the gas-phase dissociative ionization e⁻ + TiCl3(NEt2) → TiCl2(NEt2) + Cl⁺ + 2 e⁻ by B2GP-PLYP-D3(BJ)//ωB97X-D3(BJ) (remark: not checked against measurements) → thermochemical threshold E_th(0 K) 17.27 eV
the gas-phase dissociative ionization e⁻ + GaMe(AsH3) → GaMe + AsH3⁺ + 2 e⁻ by PBE0-D3(BJ)//ωB97X-D3(BJ) (remark: not checked against measurements) → thermochemical threshold E_th(0 K) 9.83 eV
trivalent silicon defect bonded to three carbon atoms near the interface of SiO₂ on the polar faces of 4H-SiC, 0.8 Å into the 4H-SiC from interface 1, the Si face, (0001), of 4H-SiC against SiO2, total charge 0, reaction: Si• + H2 → Si-H + H by r²SCAN + harmonic transition-state theory (remark: one path at one site in one model; the released atom ends up bonded, not free; only H's modes are counted; no tunnelling; the same calculation in HSE06 missed its lab check) → hydrogen/deuterium rate ratio of the forward reaction at 125 °C 3.6, hydrogen/deuterium rate ratio of the forward reaction at 400 °C 2.6, H/D KIE for the reverse step at 125 °C 4.4, H/D KIE for the reverse step at 400 °C 2.4
reaction Mo(N(CH3)2)4(g) + 2 N2H4(g) → Mo(s) + 8 HCN(g) + 12 H2(g) by ωB97M-V with measured sublimation enthalpies (remark: this method missed its lab check) → ΔH_298K for the reaction 8.60 eV
In-Zn-O in the amorphous phase (In:Zn at. ratio 5:1), O atom (neighbours In at 2.02 Å (which has 5 O), In at 2.09 Å (5 O), In at 2.10 Å (3 O); 2.88 Å from the defect) at an O vacancy (charge 0; the missing O was bonded to 1 In and 2 Zn; nearest metals In at 1.7 Å, Zn at 1.7 Å, Zn at 2.6 Å, In at 3.5 Å and In at 3.6 Å) by r²SCAN (remark: such values missed their lab check; a learned potential made the glass) → C_Q(¹⁷O) 5.48 MHz, EFG asymmetry parameter η 0.36
the gas-phase reaction Ru(cyclo[CHCHCHCHN])(EtCp) + Si(NH2)4 → Ru(EtCp)(NH2) + Si(NH2)3(cyclo[NCHCHCHCH]), second reactant: a molecular model of an amino group; surface modeled: silicon nitride by PW6B95-D3(BJ)//ωB97X-D3(BJ) (remark: not checked against measurements) → relative enthalpy ΔH of the singlet TS in step 2 of 2 at 298 K (separated reactants as zero) 91.3 kJ mol⁻¹
an isolated pair of neutral Ti and Sb atoms, lowest electronic state found, classical scattering by the repulsive part of the potential, Sb striking Ti at rest, by laboratory energy by scalar-relativistic r²SCAN (remark: not checked against measurements) → nuclear stopping cross section at 354 eV 671 eV Å², nuclear stopping cross section at 1063 eV 1220 eV Å², nuclear stopping cross section at 3544 eV 2080 eV Å², nuclear stopping cross section at 10631 eV 3200 eV Å²
gaseous Mo(O)Me⁻, triplet, anion of: methyloxomolybdenum by ωB97X-D3(BJ) (remark: a ground state's spin is unsure) → r(Mo-O) 1.688 Å, r(Mo-C) 2.152 Å, C–Mo–O interatomic angle 125 deg
SiOCH, modeled as methylated amorphous SiO₂ with 2.8 Si-CH₃ and 1.4 OH per nm², reaction O-H* + HfCp2Cl2 → O-Hf(C5H5)Cl2* + CpH (HfCp2Cl2 = dichlorobis(cyclopentadienyl)hafnium), supercell area 1.45 nm², p_gas = 10 Pa by transition-state theory on rev-vdW-DF2//r²SCAN+rVV10 (remark: this method missed its lab check on sticking probabilities; a lower path may exist; one patch of a glass that a learned potential made; the slab may have a lower form; with estimated vibrations) → log10 of the site-normalised net rate (s⁻¹) at 150 °C, parallel reactions not considered -7.4, log10 of the site-normalised net rate (s⁻¹) at 250 °C, parallel reactions not considered -6.5, log10 of the site-normalised net rate (s⁻¹) at 350 °C, parallel reactions not considered -5.9, log10 of the site-normalised net rate (s⁻¹) at 450 °C, parallel reactions not considered -5.4
gas-phase reaction Al(C2H5)2Br → Al(C2H5)(CH2)Br + CH3 by r²SCAN-D4//PBE0-D3(BJ) (remark: not checked against measurements) → Δ_rH(298 K) 312.5 kJ mol⁻¹
dissociation of adsorbed Al(CH₃)Cl into adsorbed AlCl and CH₃ on the Al-terminated RuAl(100) surface by rev-vdW-DF2 (remark: this method missed its lab check) → activation energy from the adsorbed reactant 0.65 eV
amorphous indium gallium zinc oxide with an atomic ratio of In:Ga:Zn = 1:3:6, O atom (bonded to 2 Ga and 1 Zn; 1.76 Å from the defect) at interstitial H (charge -1; as a hydroxyl; nearest metals Zn at 2.5 Å, Zn at 2.5 Å, Zn at 2.6 Å, Zn at 2.8 Å and Zn at 3.0 Å) by LAK on r²SCAN geometries (remark: such values missed their lab check; a learned potential made the glass; it may ionize in a larger cell; metals trap two of the electrons, and in HSE06 such forms are almost never as stable as charge +1) → C_Q(¹⁷O) 3.27 MHz
MoP (No. 187), free-standing 0.8 nm thick (0001) film, thickness 5 atomic layers, two Mo-terminated surfaces, plus an ordered top-side H adlayer, areal density 5.5 at./nm² by PBEsol on rescaled r²SCAN geometries (remark: functionals differ widely on its moments) → largest local magnetic moment on any atom 0.00 μB
TiSi (No. 62), F trapped at a vacancy of Ti, F with 3 Ti and 3 Si neighbors, incl. Ti vacancy formation, μ_F from HF with H₂ as product, μ_Ti from pure Ti by RPBE on rescaled r²SCAN geometries (remark: not checked against measurements) → dissolution energy neglecting zero-point vibrations 4.31 eV, heat of solution with the ZPE correction calculated in r2SCAN 4.25 eV
sinoite (Si₂ON₂), point defect Tiᵢ by DD-RSH-CAM (remark: a lower state may be missing; a further charge may be stable; this method missed its lab check) → most positive thermodynamically stable charge state 3 e
gaseous MoCl4(OMe), name: tetrachloro(methoxo)molybdenum by B2GP-PLYP-D3(BJ)//ωB97X-D3(BJ) (remark: not checked against measurements) → ionization energy without geometry relaxation 8.49 eV, adiabatic ionization energy 8.21 eV, vertical electron affinity 2.92 eV, adiabatic EA 3.44 eV, anion vertical detachment energy 3.68 eV